Computed values

La4AgZn3 in P4/mmm, Mg substituting for Ag, 1 in 4; HSE06 hybrid DFT; DOS within ~0.4 eV of EF: 0.789 states/eV per atom
B2 FeSi, Ta_Fe defect, 1 out of 16; r²SCAN+rVV10; DOS within ~0.4 eV of EF: 0.358 states/eV per atom
tetragonal Cr₃Ti₄N₇ in No. 107, Pb_Ti defect (site 2 of 4), dopant: Pb, 12.5%; DFT (PBEsol) (remark: not the ground state); DOS within ~0.4 eV of EF: 0.565 states/eV per atom; electron spin polarization in an energy window around EF: 35.71 %; net spin magnetic moment per cell: 13.9 μ_B; maximum spin magnetic moment on a single atom: 2.079 μ_B
W2FeB2 in P4/mbm, Se substituting for B, 1 in 12; TM; DOS within ~0.4 eV of EF: 0.512 states/eV per atom; electron spin polarization in an energy window around EF: -15.90 %; net spin magnetic moment per cell: 9.837 μ_B; maximum spin magnetic moment on a single atom: 1.716 μ_B
cubic In₇CrNi₈ in No. 227, well-separated dopants; r2SCAN meta-GGA; DOS within ~0.4 eV of EF: 0.517 states/eV per atom; electron spin polarization in an energy window around EF: -4.43 %; net spin magnetic moment per cell: 9.088 μ_B; maximum spin magnetic moment on a single atom: 3.608 μ_B
hexagonal Ni₇Ge₄ in No. 187; MVS; DOS within ~0.4 eV of EF: 0.531 states/eV per atom
orthorhombic AgFe₂S₃ in No. 64, Cd_Ag defect, 1 out of 4; vdW-DF; DOS within ~0.4 eV of EF: 0.782 states/eV per atom
orthorhombic Ru₂W₂NbTa₃ in No. 25, W_Ta⁰ defect (site 1 of 3), 32-atom host supercell; DFT (PBEsol); DOS within ~0.4 eV of EF: 0.594 states/eV per atom
Ca2ZnNSb in P4/mmm, neutral Zn-on-Ca antisite, 30-atom cell; r2SCAN meta-GGA; DOS within ~0.4 eV of EF: 0.111 states/eV per atom
orthorhombic Ga₃PdSc₄ in No. 25, Ta_Sc defect (next to 7 Ga), 1 out of 16; HSEsol; DOS within ~0.4 eV of EF: 0.534 states/eV per atom
B2 AlPd in No. 221; r²SCAN+SOC; DOS within ~0.4 eV of EF: 0.303 states/eV per atom
C15 Co₂Nb; DFT (PBEsol); DOS within ~0.4 eV of EF: 1.516 states/eV per atom
NiSi in Pmmn; DFT (PBEsol); DOS within ~0.4 eV of EF: 0.281 states/eV per atom
MgZn2-type Tc₂Sc; HSE06 hybrid DFT; DOS within ~0.4 eV of EF: 0.681 states/eV per atom
cubic Ni₄IrNb in No. 216, Ir_Nb⁰ defect, 24-atom host supercell; DFT (PBEsol); DOS within ~0.4 eV of EF: 1.218 states/eV per atom; electron spin polarization in an energy window around EF: -13.02 %; net spin magnetic moment per cell: 5.853 μ_B; maximum spin magnetic moment on a single atom: 0.386 μ_B
tetragonal Sn₄Zn₃AgBa₂ in No. 115, Baᵢ⁰ defect, 30-atom host supercell; GAM; DOS within ~0.4 eV of EF: 0.370 states/eV per atom
tetragonal Pd₃Ti₅ in No. 123; MS1; DOS within ~0.4 eV of EF: 0.856 states/eV per atom
orthorhombic CoFeCuGe₂ in No. 51; PBEsol+SOC; DOS within ~0.4 eV of EF: 0.669 states/eV per atom
tetragonal AlGaNi₂Co₂Ti₂ in No. 115, V_Ti⁰ defect (site 2 of 2), 32-atom host supercell; r2SCAN meta-GGA; DOS within ~0.4 eV of EF: 0.351 states/eV per atom; electron spin polarization in an energy window around EF: 58.46 %; net spin magnetic moment per cell: 12 μ_B; maximum spin magnetic moment on a single atom: 1.365 μ_B
B11 AgTi, Sb_Ti defect, 1 out of 16; DFT (PBEsol); DOS within ~0.4 eV of EF: 0.619 states/eV per atom
Pt4S3Te5 in P3m1, Br substituting for Te (site 2 of 5), 1 in 20; HSE06+D3(BJ); DOS within ~0.4 eV of EF: 0.229 states/eV per atom
tetragonal MoTiNb₂C₄ in No. 119, Ti_Nb⁰ defect (site 2 of 2), 32-atom host supercell; DFT (PBEsol); DOS within ~0.4 eV of EF: 0.405 states/eV per atom
tetragonal Cu₂LaMg₆ in No. 123; r²SCAN+SOC; DOS within ~0.4 eV of EF: 0.503 states/eV per atom
Zr5Ga4 in P63/mcm, Hf substituting for Zr (14-fold site), 1 in 20; DFT (PBEsol); DOS within ~0.4 eV of EF: 0.890 states/eV per atom